Simulation summary

formula	symmetry	system	method	remark	result
In2O5Sr2	-	thin (100)-oriented layer, about 14 Å thick, orientation given in the ordered crystal's axes, with barium in place of the outermost strontium	HSE	-	ionisation energy 4.1 eV
D022 TaPd3	I4/mmm	Si substituting for Pd (site 1 of 2), 1 in 27	HISS	-	D(E) averaged from about 0.4 eV below to about 0.4 eV above EF 0.253 states/eV per atom
Ga2Mn5Zn	I4/mmm	-	MACE-MPA-0 (machine-learned potential)	-	compression modulus 116 GPa
rock-salt potassium bromide (001)	Fm-3m	13.1 Å thin film	PBEsol+D3(BJ)	-	specific surface energy 0.3 J/m²
CdSnAsSb	Cc	(010) surface, 9.0 Å film	HSEsol	-	calculated energy band gap 1.0 eV
AuPd2V (11-20)	R3m	5.5 Å thin film	MACE-MPA-0 (machine-learned potential)	-	specific surface energy 1.4 J/m²
CoNi2Sn4 (001)	C2/m	10.0 Å thin film	GAM	-	vacuum work function 3.9 eV
lithium niobate-type zinc metagermanate	-	Si_{Zn} defect, 1 of 8 replaced	r2SCAN+rVV10	-	calculated largest gap near EF 1.471 eV; calculated gap between the highest occupied and lowest unoccupied levels 1.471 eV
CdGaGeInN4	I-4	-	GGA-PBEsol	-	directionally averaged hole effective mass (harmonic mean) 0.205 mₑ; arithmetic mean of the Voigt and Reuss shear moduli 73.61 GPa; polycrystalline Young's modulus (Hill) 191.4 GPa; ω_max(Γ) of the simulation cell 703.9 cm^-1; formation energy referenced to the I-42m phases of CdIn2GeN4 and CdGa2GeN4 -5.935 meV/atom; Poisson's ratio (Voigt–Reuss–Hill average) 0.300
WCr	Pm-3m	(110) surface, 10.6 Å film	r²SCAN	-	mean nearest-neighbor separation 2.549 angstrom; slab thickness between the outermost nuclei 8.413 angstrom; shortest nearest-neighbor distance 2.509 angstrom
CNiS2Sb2	Cm	-	GGA-PBEsol	-	atomic volume 18 Å³ per atom
palmierite-type Ba3Nb2O8	-	Br_{O} defect (2-fold site), 1 of 16 replaced	GGA-PBEsol	-	net spin magnetic moment per cell 1 μ_B; maximum site-projected spin moment 0.355 μ_B
Sc4InN5	R-3m	neutral Sc vacancy (site 2 of 2), 30-atom cell	PBE0	-	calculated largest gap near EF 1.126 eV; calculated gap between the highest occupied and lowest unoccupied levels 0.000 eV; net spin magnetic moment per cell 1 μ_B; maximum site-projected spin moment 0.263 μ_B
MnC2O6	R-3	-	HISS	doubtful	effective mass of electrons 6.45 mₑ
IPt6Te7	Cm	closely spaced dopants	HSE	-	D(E) averaged from about 0.4 eV below to about 0.4 eV above EF 0.265 states/eV per atom
ZrSn3S4Se4	C2/m	Sb substituting for S (next to 3 Sn), 1 in 8	r²SCAN	-	energy of substitution 1.1 eV
PoZr (10-10)	P63/mmc	16.3 Å thin film	HSE	-	calculated energy band gap 0.0 eV
B4Ir5Sc2	Fmmm	neutral Va_{Ir} defect (site 2 of 3), 33-atom supercell, elemental reference states	rMS-RPBEl	doubtful: it includes the strain energy of another functional's geometry	formation energy 2.8 eV
Cr3N (11-20)	P6322	9.2 Å thin film	HSE	doubtful: it includes the strain energy of another functional's geometry	specific surface energy 2.7 J/m²
YSc3C2S2	P3m1	neutral C-on-S antisite (next to 3 Sc and 3 Y), 32-atom cell	GGA-PBEsol	-	D(E) averaged from about 0.4 eV below to about 0.4 eV above EF 0.318 states/eV per atom
As4BGa2In (010)	Cm	3.9 Å thin film	HSE	-	calculated energy band gap 2.1 eV
ClSbTe	-	free-standing 2D crystal	GGA-PBEsol	doubtful	ionisation energy 5.5 eV
Ba3O9W2	R-3c	-	GGA-PBEsol	-	ΔHf -2.8 eV/atom
ordered MgS0.5Te0.5 (11-20)	R3m	6.4 Å thin film	GGA-PBEsol	-	specific surface energy 0.4 J/m²
ordered Hf0.25Zr0.75S2	P2/m	free-standing 2D crystal, 2-layer stack	rVV10	-	ionisation energy 6.6 eV
TiMo3Ga2C2	P3m1	(11-20) surface, 6.1 Å film	DFT-LDA	-	vacuum work function 4.1 eV
BaRh2Zn2 (100)	I4/mmm	4.5 Å thin film	r2SCAN+SOC	-	vacuum work function 3.4 eV
BaCuSe2	-	thin (001)-oriented layer, about 9 Å thick, orientation given in the ordered crystal's axes, with sulfur in place of the outermost selenium	GGA-PBEsol	-	calculated energy band gap 0.0 eV
rutile plumbic oxide (110)	-	14.1 Å thin film	HSEsol	-	conduction band minimum below the vacuum level 7.8 eV
HfO8TiW2	Immm	-	PBEsol+DMFT	-	largest local d moment surviving at long times in the paramagnet 0.048 μ_B; max. instantaneous d moment 1.179 μ_B; quasi-particle mass in units of the bare band mass 1.023
CdS3SeZn3 (010)	Cm	7.8 Å thin film	HSE	-	mean nearest-neighbor separation 2.330 angstrom; slab thickness between the outermost nuclei 6.394 angstrom; shortest nearest-neighbor distance 2.257 angstrom
S2Se4Sn2Ti	P-3m1	Sc_{Ti} defect, 1 of 4 replaced	r2SCAN+D3(BJ)-ATM	doubtful: the moment doesn't fit the electron count, so bands are partly filled on this k-mesh	calculated gap between the highest occupied and lowest unoccupied levels 0.000 eV